DFT results

reaction Al(CH3)2Cl* + CuI* → Al(CH3)2ClI* + Cu* on Al/Cu-terminated θ-CuAl2(101) by optB88-vdW//rev-vdW-DF2 (remark: the same calculation in rev-vdW-DF2 missed its lab check; only an estimate, as no saddle converged; further bonds break past the saddle) → activation barrier from the separately adsorbed reactants 0.43 eV
reaction Ru(cymene)(tmm)* + O* → Ru(cyclo[C(C(CH3)2)CHCHC(CH3)CHCH])(tmm)* + OH* on Ru(0001) precovered with 5.0 O per nm², 1.59 nm² cell, cymene: p-cymene, tmm: trimethylenemethane by optB88-vdW//rev-vdW-DF2 (remark: the same calculation in rev-vdW-DF2 missed its lab check on clean surfaces' barriers) → activation barrier from the separately adsorbed reactants 1.37 eV
reaction CH2CHCHCH* + O* → CH2CHCCH* + OH* on the Ir(100) surface by RPBE//rev-vdW-DF2 → activation barrier from the separately adsorbed reactants 1.40 eV
the reaction RhCl(CO)2* + O* → RhCl(CO)* + CO2* on Rh(100) by optB88-vdW//rev-vdW-DF2 (remark: the same calculation in rev-vdW-DF2 missed its lab check; the saddle is only one stage's, and another may be higher; a lower path, on which other bonds change too, may exist; DFT didn't follow the whole path) → activation barrier from the separately adsorbed reactants 1.29 eV
H2O* + Cl* → HCl* + OH* on Mo(110) predosed to 8.9 Cl per nm², 1.12 nm² cell by optB88-vdW//rev-vdW-DF2 (remark: the same calculation in rev-vdW-DF2 missed its lab check on clean surfaces' barriers; the layer rearranges into a higher form than its reference, and a lower one may exist) → activation barrier from the separately adsorbed reactants 0.55 eV, reverse activation barrier from the separately adsorbed products 0.76 eV
the reaction Al(CH3)3* + RuCl2(CO)3* → Al(CH3)3Cl* + RuCl(CO)3* on Al/Ru-terminated RuAl(110) by RPBE//rev-vdW-DF2 (remark: only an estimate, as no saddle converged) → activation barrier from the separately adsorbed reactants 3.48 eV
the reaction Al(CH3)2* + NiCl2* → Al(CH3)2Cl* + NiCl* on Al-terminated NiAl(100) by optB88-vdW//rev-vdW-DF2 (remark: the same calculation in rev-vdW-DF2 missed its lab check; close to its periodic image, so may depend on the cell's size; further bonds break past the saddle) → activation barrier from the separately adsorbed reactants 0.40 eV
reaction NiCl2* + SiCl3* → NiCl* + SiCl4* on Ni/Si-terminated NiSi(010) (axes b < a < c) by RPBE//rev-vdW-DF2 → activation barrier from the separately adsorbed reactants 0.73 eV
reaction of adsorbed Pt(acac) with adsorbed O to give adsorbed Pt and adsorbed CH3C(O)2CHC(CH3)O on Pt(111), acac: acetylacetonate by rev-vdW-DF2 (remark: this method missed its lab check; the path may rise further; the barrier may be too low, as DFT didn't follow the whole path; only an estimate, as no saddle converged) → activation barrier from the separately adsorbed reactants 1.72 eV
reaction Ni(tmeda)(C2H5)Cl* + H* → Ni(tmeda)Cl* + C2H6* on Al-terminated Ni2Al3(10-11), tmeda: tetramethylethylenediamine by r²SCAN+rVV10//rev-vdW-DF2 (remark: the same calculation in rev-vdW-DF2 missed its lab check; a bond is so stretched that an adsorbate may be little more than its pieces; a pose with a barely broken bond is lower) → activation barrier from the separately adsorbed reactants 1.69 eV
the reaction H2O* + O* → 2 OH* on Al/Co-terminated CoAl(110) precovered with 6.6 AlCl per nm², 0.91 nm² cell by RPBE//rev-vdW-DF2 (remark: an adsorbed state may be short-lived) → activation barrier from the separately adsorbed reactants 0.31 eV
the reaction ZrCl4* + AlH2* → AlH2Cl* + ZrCl3* on Al-terminated D023-ZrAl3(110) by r²SCAN+rVV10//rev-vdW-DF2 (remark: the same calculation in rev-vdW-DF2 missed its lab check) → activation barrier from the separately adsorbed reactants 0.51 eV
Co(0001) surface reaction iPr-MeAMD(ad) + HCOOH(ad) → H(iPr-MeAMD)(ad) + HCOO(ad), HiPr-amd: N,N'-diisopropylacetamidine, iPr-amd: N,N'-diisopropylacetamidinate by RPBE//rev-vdW-DF2 → activation barrier from the separately adsorbed reactants 0.69 eV
step in which adsorbed Hf(NH)I4 and adsorbed H react to give adsorbed Hf(NH)I3 and adsorbed HI on Hf/N-terminated HfN(100) by rev-vdW-DF2 (remark: this method missed its lab check; a much lower path may exist; the path's real top is probably higher; only an estimate, as no saddle converged; a reactant or product has no intact minimum) → activation barrier from the separately adsorbed reactants 2.14 eV
the reaction H2O* + I* → HI* + OH* on Sc/Si-terminated ScSi(010) (axes c < a < b) by r²SCAN+rVV10//rev-vdW-DF2 (remark: the same calculation in rev-vdW-DF2 missed its lab check) → activation barrier from the separately adsorbed reactants 1.24 eV
reaction TiI4* + H* → TiI3* + HI* on Al-terminated γ-TiAl(110) precovered with 8.8 H per nm², 1.37 nm² cell by r²SCAN+rVV10//rev-vdW-DF2 (remark: the same calculation in rev-vdW-DF2 missed its lab check on clean surfaces' barriers; the energy of spin polarization is rev-vdW-DF2's; the barrier may be too high, as the path starts above the reactants' lowest state; the layer rearranges into a higher form than its reference, and a lower one may exist; the path's real top is probably higher; only an estimate, as no saddle converged; the slab's lower magnetic state isn't used) → activation barrier from the separately adsorbed reactants 2.89 eV